Calculated properties

We ran LDA on r²SCAN+rVV10 geometries on a shorted capacitor of tetragonal (P4mm) KNbO3 (001) between Ir(001) electrodes (16 cation planes thick, ending in NbO2 below and KO above, fcc Ir strained to fit the film, abrupt single-domain model, polarized toward the top interface, reached by spontaneous reversal from the opposite polarity) (remark: the same calculation in HSE06 missed its lab check; sensitive to the k-mesh; a band edge is near the Fermi level in r2SCAN+rVV10, so carriers may spill into the film) and found that its conduction-band offset from the electrode Fermi level (P away from the interface) is 0.11 eV, its Schottky barrier for electrons Φ_Bn (P toward the contact) is -0.17 eV, its hole barrier height for polarization directed away from the interface is 1.42 eV and its hole Schottky barrier height with polarization pointing toward the interface is 1.70 eV.

When the short-circuited TiN(111)/Pca2_1-Hf0.5Zr0.5O2(001)/TiN(111) heterostructure with each electrode terminated by its Ti plane (8 cation planes thick, ordered alloy, rock-salt TiN strained to fit the film, abrupt single-domain model, polarization counted from cubic fluorite, with 1/2 F added for each outermost cation at its top interface, polarized away from the top interface) is calculated with PBEsol with a finer k-mesh on r²SCAN+rVV10 geometries (remark: the same calculation in HSE06 missed its lab check), the conduction-band offset from the electrode Fermi level (P away from the interface) is 0.55 eV and the Schottky barrier for electrons Φ_Bn (P toward the contact) is 0.32 eV.

We ran LDA on r²SCAN+rVV10 geometries on the short-circuited TiN(111)/Pca2_1-HfO2(001)/TiN(111) heterostructure with each electrode terminated by its Ti plane (8 cation planes thick, rock-salt TiN strained to fit the film, abrupt single-domain model, polarization counted from cubic fluorite, with 1/2 F added for each outermost cation at its top interface, polarized toward the top interface) (remark: the same calculation in HSE06 missed its lab check) and found that its conduction-band offset from the electrode Fermi level (P away from the interface) is 0.84 eV, its Schottky barrier for electrons Φ_Bn (P toward the contact) is 0.63 eV, its hole barrier height for polarization directed away from the interface is 3.45 eV and its hole Schottky barrier height with polarization pointing toward the interface is 3.66 eV.

We ran PBEsol on r²SCAN+rVV10 geometries on a shorted capacitor of tetragonal (P42/nmc) HfO2 (100) between O-ended RuO2(100) electrodes (8 cation planes thick, clamped to the polar phase's lattice, pseudocubic indices, fourfold axis in the plane along the polar phase's long axis, rutile RuO2 strained to fit the film, abrupt single-domain model) (remark: the same calculation in HSE06 missed its lab check; the film's middle turned polar; an electrode reconstructed) and found that its mean electron SBH of the two contacts is 2.62 eV and its valence band offset to the electrode Fermi level, averaged over both interfaces is 1.73 eV.

We ran r²SCAN+rVV10 on a shorted metal-ferroelectric-metal structure of Pca2_1 ZrO2(001) with Cu(111) as top and bottom electrodes (8 cation planes thick, fcc Cu strained to fit the film, abrupt single-domain model, polarization counted from cubic fluorite) (remark: the same calculation in HSE06 missed its lab check) and found that its Schottky barrier for electrons Φ_Bn (P toward the contact) is 2.53 eV and its hole Schottky barrier height with polarization pointing toward the interface is 1.87 eV.

When ferroelectric t-PbTiO3(001) (P4mm) between (001)-oriented platinum plates with no voltage across them (17 cation planes thick, ending in PbO, fcc Pt strained to fit the film, abrupt single-domain model, with Ba in place of all the outermost cations at its top interface, polarized away from the top interface) is calculated with RPBE on r²SCAN+rVV10 geometries (remark: the same calculation in HSE06 missed its lab check), the conduction-band offset from the electrode Fermi level (P away from the interface) is 1.34 eV, the Schottky barrier for electrons Φ_Bn (P toward the contact) is 0.77 eV, the hole barrier height for polarization directed away from the interface is 0.43 eV and the hole Schottky barrier height with polarization pointing toward the interface is 0.99 eV.

When a shorted capacitor of polar (Pca21) ZrO2 (001) between W(110) electrodes (8 cation planes thick, bcc W strained to fit the film, abrupt single-domain model, polarization counted from cubic fluorite, with 1/2 O removed and 1/2 N added for each outermost cation at its top interface, polarized away from the top interface) is calculated with TASK on r²SCAN+rVV10 geometries (remark: the same calculation in HSE06 missed its lab check), the conduction-band offset from the electrode Fermi level (P away from the interface) is 1.77 eV, the Schottky barrier for electrons Φ_Bn (P toward the contact) is 2.24 eV, the hole barrier height for polarization directed away from the interface is 3.35 eV and the hole Schottky barrier height with polarization pointing toward the interface is 2.88 eV.

When a wurtzite-phase Al0.67Sc0.33N (0001) layer between two grounded Ti-terminated TiN (111) contacts (8 cation planes thick, ordered alloy with zigzag chains of the rarer cation, rock-salt TiN strained to fit the film, abrupt single-domain model, with Ru in place of the metal of the electrode's first plane at its top interface, polarized toward the top interface) is calculated with RPBE on r²SCAN+rVV10 geometries (remark: the same calculation in HSE06 missed its lab check; the electrode is strained by up to 5.6%), the conduction-band offset from the electrode Fermi level (P away from the interface) is 0.56 eV, the Schottky barrier for electrons Φ_Bn (P toward the contact) is 1.58 eV, the hole barrier height for polarization directed away from the interface is 2.44 eV and the hole Schottky barrier height with polarization pointing toward the interface is 1.42 eV.